Computed values

tetragonal tantalum technetium oxide (Ta2TcO7) in I-4m2, No. 119, double counting: following, bands: r2scan, kelvin: 600; r2SCAN+DMFT at 600 K, paramagnetic; DMFT persistent local moment 2.62 Bohr magnetons; instantaneous local moment (DFT+DMFT) 2.85 Bohr magnetons